C16H6N4O4 [P2_1] (at 6 GPa) was studied in rVV10 (remark: without LO-TO splitting), where its highest-frequency Γ mode without LO–TO splitting equals 3295 1/cm.